{"formula": "AuAlClBr3", "sg": "P1", "xc": "TASK", "mean electron effective mass [electron masses]": 0.66}
{"formula": "Y2Co12P7", "sg": "#174", "case": "Se substitutional on P (SeP) (site 1 of 3), 1 in 14", "xc": "PET-OMat-S (machine-learned potential)", "substitution energy [eV]": 1.4}